Formula  Space group  Case  Method  Remark  Result
cubic Mo  Im-3m, cubic  substitutional-interstitial Ru-O pair (Ru on the Mo site), 108-site cell, 2.75 Å separation, no common host neighbours, O with 5 Mo neighbours  DFT (r2SCAN)  -  nearest O–Mo separation 1.94 Å
orthorhombic Hf0.5Zr0.5O2(100) on amorphous Al2O3  -  O atom (bonded to 2 Al at 1.85 to 1.94 Å, 1 Hf at 2.32 Å and 1 Zr at 2.34 Å; 2.4 Å from the defect's centre; 0.3 Å into the amorphous Al2O3 from the interface) at an O vacancy (charge -1; spin moment 1 μB; at the interface) in a stack  PBEsol ΔSCF on HSE06 geometries  atoms' shifts narrowly missed their lab check; one small model of the interface; the alloy is an ordered stand-in; includes this model's interface dipole  ΔEIS(O 1s) relative to the mean line in defect-free o-Hf0.5Zr0.5O2 -0.16 eV; O 1s final-state shift relative to the mean line of the defect-free orthorhombic Hf0.5Zr0.5O2 interior 0.24 eV
amorphous In-Ga-Zn oxide (In:Ga:Zn = 2:1:2)  -  Zn atom (bonded to 4 O; 3.45 Å from the defect) at interstitial H (charge -1; as a hydroxyl; nearest metals Zn at 2.6 Å, In at 2.6 Å, In at 2.9 Å, In at 2.9 Å and In at 3.0 Å)  LAK on r²SCAN geometries  such values missed their lab check; a learned potential made the glass; it may ionize in a larger cell; metals trap two of the electrons, and in HSE06 such forms are almost never as stable as charge +1  ⁶⁷Zn NMR quadrupolar coupling parameter C_Q 23.0 MHz
4H-SiC(0001) saturated with OH, one on every outermost Si atom  -  reaction O-H* + SiH3(NiPr2) → O-SiH3* + HNiPr2 (first ligand exchange), surface supercell of 0.98 nm²  RPBE//r²SCAN+rVV10  r2SCAN+rVV10 missed its lab check on barriers; a higher saddle may lie on the way; a lower path may exist; on the hexagonally stacked one of this polytype's two terraces; the by-product is still bonded  ΔE‡_rev (adsorbed products) 0.17 eV
free-standing (110)-cut membrane of rutile-structured TiO2 (P42/mnm) comprising 6 cationic layers  -  p(2×1), clean surfaces, 2 substitutional Al at Ti sites with 1 O vacancy per 38 Å² cell, dopants in the surface cation layer  r²SCAN+rVV10  not checked against measurements  avg. effective CN of Al 3.9; average nearest-neighbor bond length of Al 1.794 Å; ⟨q_Bader⟩ of Al 2.48 e; smallest aluminum–aluminum spacing 2.57 Å; shortest Al–V_O distance 2.26 Å; mean per-bond change in bond vector at large distances from the dopants 0.01 Å
H-terminated Si0.5Ge0.5(100)-(2×1) with one H per dimer atom  -  reaction Si-H* + Sn(NMe2)4 → Si-Sn(NMe2)3* + HNMe2 (ligand exchange on a hydrogen-ended surface), surface supercell of 1.22 nm²  ωB97M-V//r²SCAN+rVV10  not checked against measurements; one random arrangement of the alloy; the saddle may be that of another motion  Ea from the adsorbed state 0.76 eV; relative energy of the transition state (zero = separated reactants) -0.06 eV; ΔE‡_rev (adsorbed products) 0.69 eV
amorphous SiO2 with a monoclinic HfO2(001) overlayer  -  Si atom (bonded to 3 O at 1.69 to 1.75 Å and 1 Hf at 2.69 Å; 1.4 Å from the defect's centre; 0.6 Å into the amorphous SiO2 from the interface) at an O vacancy (charge -1; spin moment 1 μB; 0.6 Å into the amorphous SiO2 from the interface) in a stack  HSE06 ΔSCF  atoms' shifts narrowly missed their lab check; one small model of the interface; the mean of any spin-split line; the frozen core made Si's shifts 12% too large in test molecules  defect-induced shift in the Si 2p binding energy of the same atom -1.71 eV
Si vacancy near the interface of HfO2/SiO2 on Si (110)  -  0.6 Å into the Si from interface 4, the lower (110) face of Si against SiO2, at a site bonded to 1 O + 3 Si  hybrid DFT (HSE06)  one site in one model; one charge is only metastable; the defect moves or rebonds away from this site; includes a wider rearrangement of the stack; this method missed its lab check; includes rebonding  ε_vert(-1→0) − EV(Si) 0.65 eV; Franck-Condon relaxation energy in charge state 0 after the vertical transition from -1 1.21 eV; ΔQ between the relaxed geometries of charge states 0 and -1 29.7 amu^½ Å
GaP  -  substitutional Pd on the Ga site (Pd_Ga), 0 charge state, S = 3/2, nearly tetrahedral (Td) symmetry  PBEsol on HSE06 geometries  the ground state is unsure  net unpaired spin on all gallium atoms combined 0.41 electrons; net unpaired spin on all phosphorus atoms combined 1.82 electrons; net unpaired spin on all palladium atoms combined 0.78 electrons
gallium zinc oxide (amorphous, 1 Ga per 1 Zn)  -  Ga atom (with a share of the trapped electrons; neighbours O at 1.87, 1.90 and 1.93 Å; nearest metal Zn at 2.43 Å; 4.28 Å from the defect) at an O vacancy holding one H (charge -1; as H on metal; the missing O was bonded to 1 Ga and 3 Zn; nearest metals Zn at 1.7 Å, Zn at 1.9 Å, Ga at 2.2 Å, Zn at 2.6 Å and Ga at 3.2 Å)  DFT (r2SCAN)  not checked against measurements; a learned potential made the glass; metals trap two of the electrons; without the cell's charged background, about 0.2 eV higher per unit of positive charge; with the core hole its sign may differ  initial-state chemical shift of the Ga 1s binding energy from its mean in the defect-free film -0.42 eV; ΔEB(Ga 1s, initial state) with respect to the same site in the defect-free cell -0.23 eV
indium zinc oxide (amorphous, 1 In per 1 Zn)  -  O atom (of those within 4 Å) whose 1s level changes most at an O vacancy holding one H (charge -1; with two electrons trapped on metals)  r²SCAN ΔSCF  not checked against measurements; a learned potential made the glass; without the cell's charged background, about 0.2 eV higher per unit of positive charge; most sites may ionize in a larger cell; some sites aren't minima in HSE06; most sites are probably less stable than at charge +1  ΔEB(O 1s) relative to the O average in the defect-free film (mean of 18 sites) -0.34 eV; O 1s core-level shift (CLS) from the mean O 1s BE of the defect-free film, minimum across 18 sites -1.43 eV; O 1s BE shift vs. the defect-free film's O mean (highest of 18 sites) 0.31 eV; O 1s XPS binding energy shift from the oxygen average of the defect-free film, mean of the 8 sites coordinated to 2 In and 2 Zn -0.33 eV; O 1s XPS binding energy shift from the oxygen average of the defect-free film, mean of the 3 sites coordinated to 3 In and 1 Zn -0.07 eV; O 1s XPS binding energy shift from the oxygen average of the defect-free film, mean of the 4 sites coordinated to 1 In and 3 Zn -0.51 eV
gaseous InF3  -  name: indium trifluoride  binary-encounter-Bethe (BEB) theory on G0W0 levels//ωB97X-D3(BJ)  not checked against measurements  electron-impact ionization rate constant (Maxwellian EEDF, Te = 2 eV) 2.6e-17 m³/s; electron-impact ionization rate constant (Maxwellian EEDF, Te = 3 eV) 4.1e-16 m³/s; electron-impact ionization rate constant (Maxwellian EEDF, Te = 5 eV) 4.3e-15 m³/s; electron-impact ionization rate constant (Maxwellian EEDF, Te = 10 eV) 3.2e-14 m³/s
a bilayer of α-In2Se3-type Al2Te3 (fourfold side down) in AbBcA BaAcB stacking  -  sites lettered from the bottom, anions in capitals  rev-vdW-DF2 with spin-orbit coupling  not checked against measurements; rough, as the gap is nearly or fully closed  vacuum-aligned VBM at Γ (upper-side vacuum) -5.642 eV; layer 1 character of the valence-band maximum (bottom layer = 1) 0.00 %; layer 2 character of the valence-band maximum (bottom layer = 1) 100 %; CB minimum w.r.t. the vacuum above the top surface (k at 0.91 of Γ→M) -5.627 eV; fraction of the CBM state localized on layer 1 from the bottom 96 %; fraction of the CBM state localized on layer 2 from the bottom 4 %
gallium zinc oxide (amorphous, 1 Ga per 5 Zn)  -  Zn atom (bonded to 4 O at 1.95 to 2.03 Å), pristine structure from quench run 7  r²SCAN with semicore states  such values missed their lab check; a learned potential made the glass  ⁶⁷Zn NMR quadrupolar coupling parameter C_Q 11.6 MHz
interstitial O near the interface of amorphous Al2O3 on amorphous InGaZnO4  -  6.0 Å into the amorphous InGaZnO4 from interface 2, bonded to 2 O at charge +2, bonded to 1 Ga + 3 In + 1 Zn at charge -2  TASK  one site in one model; one charge is only metastable; the glass itself may hold the carrier; includes a wider rearrangement of the stack; not converged with the cell's size; the same calculation in HSE06 missed its lab check  +2/+1 trap level above the valence band edge of amorphous InGaZnO4 -0.10 eV
2H-WSe2 (P63/mmc) doped on the Se site to S/(S + Se) = 6.25% (2.0×10²¹ cm⁻³)  -  bulk layered host at its undoped r2SCAN+rVV10 lattice constants, regularly spaced neutral dopants, without spin-orbit effects  r²SCAN on r²SCAN+rVV10 geometries  the same calculation in HSE06 missed its lab check  theoretical doping-induced band gap change between the host-like band edges -0.001 eV